Compound, Space group, Case, Theory, Remark, Result
solution-phase reaction HCl + In(OH)2(AsH2)(H2O) → AsH3 + InCl(OH)2(H2O) (solvent: water), -, "pure water as a continuum only, non-dissociated solutes at 1 mol/L", ωB97M-V/SMD//B3LYP-D4, checked against only a few measurements, reaction Gibbs energy ΔrG at 25 °C -49.6 kJ/mol; ΔrE (electronic) -44.4 kJ/mol
gas-phase reaction GaCl2(NHiPr) → GaHCl2 + HN=CMe2, -, -, CCSD(T)//PBE0-D3(BJ), not checked against measurements, ΔH_rxn at 298 K 120.3 kJ/mol
amorphous Al2O3 with 7.2 OH per nm², -, "reaction O-H* + Ru(tmm)(CO)3 → O-Ru(CO)3(tmm·H)* (Ru(tmm)(CO)3 = tricarbonyl(trimethylenemethane)ruthenium) at a full inhibitor layer of (dimethylamino)trimethylsilane (bound by SiMe3(NMe2) + H* → SiC3H9* + C2H7N; 2.7 per nm²), 1.11 nm² cell", HSE06-D3(BJ)//r²SCAN+rVV10, not checked against measurements; one patch of a glass that a learned potential made; the slab has a lower form, "apparent barrier (transition state vs. separated reactants) 2.23 eV; activation energy Ea referenced to the adsorbed state 2.93 eV; ΔETS, inhibited minus uninhibited surface, each at its best site 1.57 eV; final-state energy with products adsorbed, relative to reactants at infinite separation 1.32 eV"
Zn_Al defect near the interface between amorphous Al2O3 and the amorphous InGaZn4O7 beneath it, -, "0.4 Å into the amorphous InGaZn4O7 from interface 1, at a site bonded to 5 O, Fermi level at the VBM of amorphous InGaZn4O7, against hcp Zn and fcc Al", HISS, one site in one model; a hybrid's energy for a metal is a doubtful reference; not checked against measurements, E_f (q = 0) 5.86 eV; E_f (q = -1) 6.91 eV
gaseous tris(dimethylamido)aluminium dimer ([Al(NMe2)3]2), -, "N atom (bonded to 2 C and 2 Al; one of 2 alike), isolated molecular species", PBEsol ΔSCF on r²SCAN+rVV10 geometries, "its lab check passed, but lacked some of these elements", N 1s core-electron binding energy (CEBE) relative to vacuum after calibration to a single measured line 404.36 eV; ΔBE(N 1s) vs. gas-phase NH3 (reference N bonded to 3 H) -1.16 eV
SiO2 (amorphous), -, "reaction Si-O + HBr → Si-Br + H-O of one molecule with one Si-O bond, local environment of one typical 1.62 Å bond before the molecule approaches: 4 O around the attacked Si, 2 Si around the departing O, with a 128° bond angle at the latter", r²SCAN+rVV10, a learned potential made the glass, Bader charge on Si at the site of attack 3.27 e; AIM charge on the departing oxygen atom -1.63 e
amorphous In-Ga-Zn oxide (In:Ga:Zn = 4:2:3), -, "In atom (neighbours O at 2.06, 2.06, 2.12, 2.19 and 2.22 Å; nearest metal Zn at 3.00 Å; 2.7 Å from the defect) at interstitial H (charge +1; as a hydroxyl; nearest metals In at 2.6 Å, In at 2.7 Å, Zn at 2.9 Å, In at 3.2 Å and In at 3.3 Å)", HSE06 ΔSCF on r²SCAN geometries, "not checked against measurements; a learned potential made the glass; without the cell's charged background, about 0.2 eV higher per unit of positive charge", core-electron binding energy shift ΔCEBE of In 3d from the In mean in the defect-free film 0.42 eV
β-Si3N4, -, "Fe replacing Si, charge +1, spin 5/2, about Cs symmetry, nucleus: N with 2 Si at 1.70 to 1.72 Å and 1 Fe at 1.84 Å, 1.84 Å from the atom with the most spin, mean of 2 alike", DD-PBE0 on HSE06 geometries, a state with opposed spins is lower; not HSE06's ground state, isotropic part of the nitrogen-14 hyperfine tensor 2.91 MHz; nitrogen-14 anisotropic hyperfine parameter (A∥ − a)/2 1.18 MHz; ¹⁴N quadrupole coupling constant e²qQ/h -1.16 MHz; net unpaired spin inside the atomic Voronoi polyhedron 0.141 electrons
gaseous GeCl3(NH2)⁺, -, "doublet, cation of: aminotrichlorogermane", ωB97X-D3(BJ), -, zero point energy (ZPE) 0.785 eV; smallest harmonic wavenumber 78 cm^-1; highest harmonic frequency ω_max 3541 cm^-1
parallel-stacked 4-layer MoSe2 with an AbA BcB AbA BcB sequence, -, "site letters run upward through the stack, cations lowercase and anions uppercase", optB86b-vdW, not checked against measurements, a (fixed at the monolayer value) 3.291 Å; interlayer binding energy per unit area per interface 24.97 meV/Å²; potential step ΔV (upper minus lower vacuum) -52.4 mV; OOP 2D polarization (positive when pointing up) -0.464 pC/m
dissociative electron attachment to gas-phase SnH2(C2H4) yielding SnH(C2H4)⁻ + H, -, -, r²SCAN-D4//ωB97X-D3(BJ), not checked against measurements, thermodynamic energy threshold E_thr at 0 K 1.21 eV
C at the Ir(111)/TiN(111) coincidence interface with Ti-terminated TiN, -, "1 solute per 1.02 nm², 16:13 surface unit cell match, twist angle 13.9°, TiN strain 0.8% and 0.8%", DFT-r2SCAN, "not checked against measurements; an idealized interface, with no sites tried inside the TiN; the conductor would break within itself first", "ΔEFS of an interstitial solute, bulk Ir site to Ir fracture surface (negative if bound) -2.41 eV"
clean tungsten (110) surface, -, "reaction HfCp(OMe)3 → Hf(C5H5)(OMe)2* + OMe* (HfCp(OMe)3 = (cyclopentadienyl)trimethoxohafnium) at a full inhibitor layer of acetylacetone (enol) (bound by Hacac → C5H7O2* + ½ H2; 2.7 per nm²), 1.48 nm² of surface per supercell", r²SCAN+rVV10, -, d(Hf–O) of the reacting pair at the TS 2.68 Å; d(Hf–W) of the reacting pair at the TS 4.30 Å; d(O–W) of the reacting pair at the TS 2.12 Å
polar orthorhombic (Pca21) HfO2 with Mg on 3.12% of the cation sites and compensating vacancies on 1.56% of the O sites, -, "(111) film at -2% biaxial strain, one quasi-random Hf31MgO63 cell, uniform polarization reversal through the tetragonal structure", HSE06 on r²SCAN+rVV10 geometries, -, theoretical bandgap energy (at the transition state) 5.69 eV
bare Co(0001) substrate, -, "ordered monolayer of the amine C8H19N (R-NH2 → RNH2*, R = octyl), surface density 5.44 molecules per nm², 2 in each cell", optB88-vdW on rev-vdW-DF2 geometries, this kind of calculation missed its lab check; such changes were mostly too negative; noisy by about 0.05 eV, WF shift vs. uncoated substrate -3.18 eV
amorphous InGaZnO4, -, "O atom (neighbours Zn at 1.89 Å (which has 4 O), Zn at 1.90 Å (4 O), In at 2.08 Å (5 O); 3.85 Å from the defect) at an O vacancy holding one H (charge -1; as H on metal; the missing O was bonded to 3 In and 1 Ga; nearest metals Ga at 2.0 Å, Ga at 2.2 Å, In at 2.3 Å, In at 2.3 Å and In at 2.9 Å)", LAK on r²SCAN geometries, "such values missed their lab check; a learned potential made the glass; metals trap two of the electrons, and in HSE06 such forms are almost never as stable as charge +1; includes a lasting rearrangement of the glass", ¹⁷O NMR quadrupolar coupling parameter C_Q 5.28 MHz; quadrupole asymmetry parameter η 0.39
amorphous In-Zn oxide (In:Zn = 1:5), -, "O atom (neighbours Zn at 1.91 Å (which has 3 O), Zn at 2.01 Å (3 O), In at 2.18 Å (5 O), In at 2.26 Å (5 O); 2.08 Å from the defect) at an O vacancy holding one H (charge -1; as H on metal; the missing O was bonded to 1 In and 3 Zn; nearest metals Zn at 1.8 Å, Zn at 2.2 Å, In at 2.3 Å, Zn at 2.5 Å and Zn at 3.1 Å)", HSE06 ΔSCF on r²SCAN geometries, "not checked against measurements; a learned potential made the glass; it may ionize in a larger cell; metals trap two of the electrons, and in HSE06 such forms are almost never as stable as charge +1; without the cell's charged background, about 0.2 eV higher per unit of positive charge", core-electron binding energy shift ΔCEBE of O 1s from the O mean in the defect-free film -0.24 eV
Cl substituting for Si at the (211) twin boundary in C11b WSi2, -, "substituting for Si 2.5 Å from the boundary plane, one solute atom per 0.85 nm²", DFT-r2SCAN, not checked against measurements, "solute segregation energy, referenced to a substitutional site in bulk WSi2 (negative values favour segregation) -0.71 eV"
Al, Fm-3m, "mode I cleavage on (100), split where the atomic layer spacing is 1.99 Å", DFT-r2SCAN, -, rigid decohesion energy at an opening of 1.4 Å 1.611 J/m^2; rigid decohesion energy at an opening of 1.9 Å 1.862 J/m^2; rigid decohesion energy at an opening of 2.6 Å 2.041 J/m^2; rigid decohesion energy at an opening of 3.6 Å 2.141 J/m^2; unrelaxed cleavage energy at full separation 2.175 J/m^2
"aqueous cleavage of the Zn-O bond of Zn(OH)(H2O)2-OZn(OH)(H2O)2 (a cluster model of an oxide of In, Ga, Zn or Sn, such as IGZO or ITO) by H2O2 (keeping its O-O bond)", -, "pathway with the entering group first bound to the metal, at 1 M etchant with 3 more explicit waters", ωB97M-V/SMD//B3LYP-D4, "this method missed its lab check; the change with temperature is unreliable; the metal has fewer neighbors than in many solids, so may react far more easily than its film; the metal may hold too few waters; ωB97M-V's barriers on metals are below measured ones; forms with a further bridge, which can be much lower, were left out", "largest free energy barrier at 80 °C measured from the reactants or any preceding minimum 33.6 kJ/mol; log₁₀(k_TST/s⁻¹) per bond (80 °C, [etchant] = 1 M) 7.9"
non-crystalline In-Ga oxide of metal composition In:Ga = 3:1, -, "Ga atom (neighbours O at 1.80, 1.83 and 1.85 Å; H at 1.69 Å; nearest metal Ga at 3.11 Å; 1.69 Å from the defect) at an O vacancy holding one H (charge +1; as H on metal; the missing O was bonded to 2 In and 2 Ga; nearest metals Ga at 2.0 Å, In at 2.1 Å, Ga at 2.3 Å, In at 2.7 Å and Ga at 3.3 Å)", HSE06 on r²SCAN geometries, "such values missed their lab check; a learned potential made the glass; the sign means little, as η is near 1", ⁷¹Ga quadrupolar coupling constant C_Q -19.3 MHz; quadrupole asymmetry parameter η 0.92
clean copper (110) surface, -, "reaction SiMe3(NMe2) → C5H14NSi* + H* (by C-H scission; SiMe3(NMe2) = (dimethylamino)trimethylsilane), 1.08 nm² of surface per supercell", r²SCAN+rVV10, -, q_Bader of the reacting C atom at the transition state -0.98 e; q_Bader of the reacting H atom at the transition state -0.08 e
non-crystalline In-Ga oxide of metal composition In:Ga = 2:1, -, nearest metal to an H on metal at an O vacancy holding one H (charge +1), LAK on r²SCAN geometries, "such values missed their lab check, which had only other elements; a learned potential made the glass; some sites include a lasting rearrangement of the glass", "mean magnitude of the ¹¹⁵In quadrupolar coupling constant C_Q over 4 sites where that atom is In 212 MHz; minimum magnitude of the ¹¹⁵In quadrupolar coupling constant C_Q over 4 In sites 110 MHz; maximum magnitude of the ¹¹⁵In quadrupolar coupling constant C_Q over 4 In sites 287 MHz; site-to-site variation in the absolute ¹¹⁵In quadrupole coupling constant C_Q (1σ, 4 indium sites) 77 MHz"
gaseous PtMe2, -, name: dimethylplatinum, ωB97M-V without VV10//ωB97X-D3(BJ), -, molecular dipole moment 0.43 D